rock-salt GaP by PBE+D3 (remark: doubtful: it includes the strain energy of another functional's geometry) -> relative energy vs. the sphalerite-type polymorph 387.3 meV/atom